Calculated properties

With r²SCAN+rVV10 on rescaled r²SCAN geometries, we obtain for interstitial O in Ni3Si (Pm-3m) (under 1 bar each of H2O and H2, if no compound forms) (remark: not checked against measurements) a log₁₀ ceq (dissolved O atoms per host atom, T = 100 °C) of -46.2, a log₁₀ ceq (dissolved O atoms per host atom, T = 400 °C) of -26.6 and a log₁₀ ceq (dissolved O atoms per host atom, T = 800 °C) of -17.3.
Calculations on interstitial O in Al3Sc (Pm-3m) (under 1 bar of O2, if no compound forms) with r²SCAN+rVV10 on rescaled r²SCAN geometries (remark: not checked against measurements; beyond the dilute limit, so only a formal value) yield a log₁₀ ceq (dissolved O atoms per host atom, T = 100 °C) of 37.7, a log₁₀ ceq (dissolved O atoms per host atom, T = 400 °C) of 18.9 and a log₁₀ ceq (dissolved O atoms per host atom, T = 800 °C) of 10.3.
With RPBE on rescaled r²SCAN geometries, we obtain for the O–vacancy complex in Ir (Fm3̄m, #225) (vacancies in thermal equilibrium, H₂O and H₂ partial pressures of 1 bar each, neglecting compound formation) (remark: not checked against measurements) a log₁₀ ceq (dissolved O atoms per host atom, T = 100 °C) of -59.2, a log₁₀ ceq (dissolved O atoms per host atom, T = 400 °C) of -33.4 and a log₁₀ ceq (dissolved O atoms per host atom, T = 800 °C) of -21.3.
With PBEsol on rescaled r²SCAN geometries, we obtain for the Oᵢ defect in IrSi (Pnma, #62) (in equilibrium with O₂ at 1 bar, compound phases excluded) (remark: not checked against measurements) a log₁₀ ceq (dissolved O atoms per host atom, T = 100 °C) of -6.7, a log₁₀ ceq (dissolved O atoms per host atom, T = 400 °C) of -5.8 and a log₁₀ ceq (dissolved O atoms per host atom, T = 800 °C) of -5.4.
With PBEsol on rescaled r²SCAN geometries, we obtain for interstitial O in Al (Fm-3m) (under 1 bar each of H2O and H2, if no compound forms) (remark: the same calculation in r2SCAN missed its lab check on heats of solution; beyond the dilute limit, so only a formal value) a log₁₀ ceq (dissolved O atoms per host atom, T = 100 °C) of 11.7, a log₁₀ ceq (dissolved O atoms per host atom, T = 400 °C) of 5.7 and a log₁₀ ceq (dissolved O atoms per host atom, T = 800 °C) of 3.0.
Calculations on the O–vacancy complex in W (Pm3̄n, #223) (the lowest of the inequivalent W sites, vacancies in equilibrium, under 1 bar each of H2O and H2, if no compound forms) with r²SCAN (remark: not checked against measurements) yield a log₁₀ ceq (dissolved O atoms per host atom, T = 100 °C) of -55.3, a log₁₀ ceq (dissolved O atoms per host atom, T = 400 °C) of -31.3 and a log₁₀ ceq (dissolved O atoms per host atom, T = 800 °C) of -20.0.
With RPBE on rescaled r²SCAN geometries, we obtain for the Oᵢ defect in RhAl (Pm3̄m, #221) (H₂O/H₂ atmosphere at 1 bar per gas, in the absence of compound formation) (remark: not checked against measurements) a log₁₀ ceq (dissolved O atoms per host atom, T = 100 °C) of -38.5, a log₁₀ ceq (dissolved O atoms per host atom, T = 400 °C) of -22.1 and a log₁₀ ceq (dissolved O atoms per host atom, T = 800 °C) of -14.3.
With RPBE on rescaled r²SCAN geometries, we obtain for the Oᵢ defect in IrAl (Pm3̄m, #221) (H₂O/H₂ atmosphere at 1 bar per gas, in the absence of compound formation) (remark: not checked against measurements; the real crystal is probably full of vacancies, unlike this ideal one) a log₁₀ ceq (dissolved O atoms per host atom, T = 100 °C) of -47.2, a log₁₀ ceq (dissolved O atoms per host atom, T = 400 °C) of -26.9 and a log₁₀ ceq (dissolved O atoms per host atom, T = 800 °C) of -17.3.
Calculations on the O–vacancy complex in V (Im3̄m, #229) (vacancies in thermal equilibrium, H₂O and H₂ partial pressures of 1 bar each, neglecting compound formation) with r²SCAN (remark: not checked against measurements; run without spin, though r2SCAN would give the crystal moments; beyond the dilute limit, so only a formal value) yield a log₁₀ ceq (dissolved O atoms per host atom, T = 100 °C) of 2.0, a log₁₀ ceq (dissolved O atoms per host atom, T = 400 °C) of 0.5 and a log₁₀ ceq (dissolved O atoms per host atom, T = 800 °C) of -0.1.
With RPBE on rescaled r²SCAN geometries, we obtain for the Oᵢ defect in RuAl (Pm3̄m, #221) (H₂O/H₂ atmosphere at 1 bar per gas, in the absence of compound formation) (remark: not checked against measurements) a log₁₀ ceq (dissolved O atoms per host atom, T = 100 °C) of -27.9, a log₁₀ ceq (dissolved O atoms per host atom, T = 400 °C) of -16.4 and a log₁₀ ceq (dissolved O atoms per host atom, T = 800 °C) of -10.9.
Calculations on the Oᵢ defect in Ti₂AlC (P6₃/mmc, #194) (in equilibrium with O₂ at 1 bar, compound phases excluded) with PBEsol on rescaled r²SCAN geometries (remark: not checked against measurements; beyond the dilute limit, so only a formal value) yield a log₁₀ ceq (dissolved O atoms per host atom, T = 100 °C) of 47.2, a log₁₀ ceq (dissolved O atoms per host atom, T = 400 °C) of 23.9 and a log₁₀ ceq (dissolved O atoms per host atom, T = 800 °C) of 13.1.
With r²SCAN+rVV10 on rescaled r²SCAN geometries, we obtain for the Oᵢ defect in PtAl₂ (Fm3̄m, #225) (H₂O/H₂ atmosphere at 1 bar per gas, in the absence of compound formation) (remark: not checked against measurements; a lower, broken-up form of the interstitial isn't counted) a log₁₀ ceq (dissolved O atoms per host atom, T = 100 °C) of -8.4, a log₁₀ ceq (dissolved O atoms per host atom, T = 400 °C) of -5.1 and a log₁₀ ceq (dissolved O atoms per host atom, T = 800 °C) of -3.4.
Calculations on the Oᵢ defect in Ti (P6₃/mmc, #194) (H₂O/H₂ atmosphere at 1 bar per gas, in the absence of compound formation) with RPBE on rescaled r²SCAN geometries (remark: the same calculation in r2SCAN missed its lab check on heats of solution; beyond the dilute limit, so only a formal value) yield a log₁₀ ceq (dissolved O atoms per host atom, T = 100 °C) of 36.9, a log₁₀ ceq (dissolved O atoms per host atom, T = 400 °C) of 19.5 and a log₁₀ ceq (dissolved O atoms per host atom, T = 800 °C) of 11.6.
With PBEsol on rescaled RPBE geometries, we obtain for the O–vacancy complex in Co (P6₃/mmc, #194) (FM order, equilibrium vacancy population, H₂O/H₂ mixture at 1 bar per gas, ignoring compound formation) (remark: not checked against measurements) a log₁₀ ceq (dissolved O atoms per host atom, T = 100 °C) of -45.7, a log₁₀ ceq (dissolved O atoms per host atom, T = 400 °C) of -25.8 and a log₁₀ ceq (dissolved O atoms per host atom, T = 800 °C) of -16.4.
Calculations on the Oᵢ defect in Os (P6₃/mmc, #194) (in equilibrium with O₂ at 1 bar, compound phases excluded) with r²SCAN (remark: this method missed its lab check on heats of solution) yield a log₁₀ ceq (dissolved O atoms per host atom, T = 100 °C) of -39.8, a log₁₀ ceq (dissolved O atoms per host atom, T = 400 °C) of -24.2 and a log₁₀ ceq (dissolved O atoms per host atom, T = 800 °C) of -17.0.
Calculations on interstitial O in AuAl2 (Fm-3m) (under 1 bar of O2, if no compound forms) with r²SCAN (remark: not checked against measurements; beyond the dilute limit, so only a formal value) yield a log₁₀ ceq (dissolved O atoms per host atom, T = 100 °C) of 21.2, a log₁₀ ceq (dissolved O atoms per host atom, T = 400 °C) of 10.2 and a log₁₀ ceq (dissolved O atoms per host atom, T = 800 °C) of 5.1.
With r²SCAN, we obtain for interstitial O in Ru (P63/mmc) (under 1 bar of O2, if no compound forms) (remark: this method missed its lab check on heats of solution) a log₁₀ ceq (dissolved O atoms per host atom, T = 100 °C) of -20.9, a log₁₀ ceq (dissolved O atoms per host atom, T = 400 °C) of -13.8 and a log₁₀ ceq (dissolved O atoms per host atom, T = 800 °C) of -10.4.
Calculations on the O–vacancy complex in Nb (Im3̄m, #229) (equilibrium vacancies, 1 bar O₂, compound formation excluded) with PBEsol on rescaled r²SCAN geometries (remark: not checked against measurements; beyond the dilute limit, so only a formal value) yield a log₁₀ ceq (dissolved O atoms per host atom, T = 100 °C) of 22.4, a log₁₀ ceq (dissolved O atoms per host atom, T = 400 °C) of 10.7 and a log₁₀ ceq (dissolved O atoms per host atom, T = 800 °C) of 5.4.
Calculations on the Oᵢ defect in CuAl₂ (I4/mcm, #140) (in equilibrium with O₂ at 1 bar, compound phases excluded) with PBEsol on rescaled r²SCAN geometries (remark: not checked against measurements; beyond the dilute limit, so only a formal value) yield a log₁₀ ceq (dissolved O atoms per host atom, T = 100 °C) of 45.3, a log₁₀ ceq (dissolved O atoms per host atom, T = 400 °C) of 22.8 and a log₁₀ ceq (dissolved O atoms per host atom, T = 800 °C) of 12.5.
Calculations on interstitial O in Mo3Si (Pm-3n) (under 1 bar of O2, if no compound forms) with r²SCAN+rVV10 on rescaled r²SCAN geometries (remark: not checked against measurements) yield a log₁₀ ceq (dissolved O atoms per host atom, T = 100 °C) of -11.8, a log₁₀ ceq (dissolved O atoms per host atom, T = 400 °C) of -8.5 and a log₁₀ ceq (dissolved O atoms per host atom, T = 800 °C) of -6.9.
Calculations on the O–vacancy complex in Zr (P6₃/mmc, #194) (vacancies in thermal equilibrium, H₂O and H₂ partial pressures of 1 bar each, neglecting compound formation) with r²SCAN (remark: not checked against measurements; a site further from the vacancy may bind it more; beyond the dilute limit, so only a formal value) yield a log₁₀ ceq (dissolved O atoms per host atom, T = 100 °C) of 18.1, a log₁₀ ceq (dissolved O atoms per host atom, T = 400 °C) of 9.5 and a log₁₀ ceq (dissolved O atoms per host atom, T = 800 °C) of 5.7.
Calculations on the O–vacancy complex in Ta (Im3̄m, #229) (equilibrium vacancies, 1 bar O₂, compound formation excluded) with PBEsol on rescaled r²SCAN geometries (remark: not checked against measurements; beyond the dilute limit, so only a formal value) yield a log₁₀ ceq (dissolved O atoms per host atom, T = 100 °C) of 17.9, a log₁₀ ceq (dissolved O atoms per host atom, T = 400 °C) of 8.2 and a log₁₀ ceq (dissolved O atoms per host atom, T = 800 °C) of 3.8.
Calculations on the Oᵢ defect in Au (Fm3̄m, #225) (H₂O/H₂ atmosphere at 1 bar per gas, in the absence of compound formation) with RPBE on rescaled r²SCAN geometries (remark: the same calculation in r2SCAN missed its lab check on heats of solution) yield a log₁₀ ceq (dissolved O atoms per host atom, T = 100 °C) of -51.3, a log₁₀ ceq (dissolved O atoms per host atom, T = 400 °C) of -29.2 and a log₁₀ ceq (dissolved O atoms per host atom, T = 800 °C) of -18.7.
With RPBE on rescaled r²SCAN geometries, we obtain for the Oᵢ defect in Ni₃Al (Pm3̄m, #221) (in equilibrium with O₂ at 1 bar, compound phases excluded) (remark: not checked against measurements; run without spin, though r2SCAN would give the crystal moments) a log₁₀ ceq (dissolved O atoms per host atom, T = 100 °C) of -5.4, a log₁₀ ceq (dissolved O atoms per host atom, T = 400 °C) of -5.2 and a log₁₀ ceq (dissolved O atoms per host atom, T = 800 °C) of -5.0.